DFT results

Compound  Symmetry  Method  Average high-frequency dielectric constant  Direction-averaged n(0)  Double refraction (n_e − n_o)
trigonal BaRaPd2O6 (barium radium palladium oxide)  P3m1  DFT (LDA)  5.646  2.376  0.646